Computed values

## rubidium yttrium thallium selenide (RbY2TlSe4) (space group P-6m2), biaxially strained by +1% in the (11-20) plane
MACE-MPA-0 (machine-learned potential) results
energy relative to the unstrained cell: 1.358 meV/atom
mean in-plane stress, positive in tension: 0.702 GPa

## HgAl2Po4 (space group I-4), +2% biaxial strain in the (001) plane
DFT-PBEsol results
energy relative to the unstrained cell: 2.392 meV/atom
mean in-plane stress, positive in tension: 0.556 GPa

## TiPt2Al (space group P4/mmm), -1% biaxial strain in the (001) plane
EAM (force field) results
remark: doubtful: it relaxed to a cell whose proportions differ from the given one's by over 8%
energy relative to the unstrained cell: 1.523 meV/atom
mean in-plane stress, positive in tension: -1.549 GPa

## ordered Mg0.4Zn0.6S (space group Imm2), [010] axis strained by +1%, remaining dimensions unchanged
MACE-MPA-0 (machine-learned potential) results
energy relative to the unstrained cell: 0.714 meV/atom
uniaxial stress, positive in tension: 1.058 GPa

## CaZrSiGeO7 (space group P1), (001) in-plane biaxial strain of -2.4%, no out-of-plane cell relaxation
PET-OMat-S (machine-learned potential) results
energy relative to the unstrained cell: 14.08 meV/atom
mean in-plane stress, positive in tension: -7.284 GPa

## ordered Cd0.2Zn0.8Se0.8Te0.2 (space group R3m), biaxially strained by +1% in the (0001) plane
DFT-r2SCAN results
energy relative to the unstrained cell: 1.543 meV/atom
mean in-plane stress, positive in tension: 1.060 GPa

## WTiS2Se2 (space group P-6m2), biaxially strained by -2.4% in the (0001) plane
r2SCAN+D3(BJ) results
energy relative to the unstrained cell: 17.32 meV/atom
mean in-plane stress, positive in tension: -5.885 GPa

## plutonium rhodium silicide (PuRh2Si2) (space group I4/mmm), (100) in-plane biaxial strain of +3%, no out-of-plane cell relaxation
DFT-PBEsol results
remark: not the ground state; doubtful
energy relative to the unstrained cell: 30.13 meV/atom

## V (space group Im-3m), +2% biaxial strain in the (111) plane
MACE-MPA-0 (machine-learned potential) results
energy relative to the unstrained cell: 0.818 meV/atom
mean in-plane stress, positive in tension: 0.449 GPa

## ScAgV2O7 (space group C2), -2.4% uniaxial strain along [100]
PET-OMat-S (machine-learned potential) results
energy relative to the unstrained cell: 2.084 meV/atom
uniaxial stress, positive in tension: -1.907 GPa

## ordered HgSe0.8Te0.2 (space group R3m), biaxially strained by -3% in the (0001) plane
DFT-PBEsol results
energy relative to the unstrained cell: 13.94 meV/atom
mean in-plane stress, positive in tension: -2.451 GPa

## Y4Co2Sn5 (space group C2/m), +1% biaxial strain in the (010) plane, other dimensions held
SevenNet-0 (machine-learned potential) results
energy relative to the unstrained cell: 2.294 meV/atom
mean in-plane stress, positive in tension: 1.518 GPa